Simulation summary

[DFT (r2SCAN)] Co1 Ni6 Si7 (P4/mmm, no. 123): density of states within about 0.4 eV of the Fermi energy = 0.342 states/eV per atom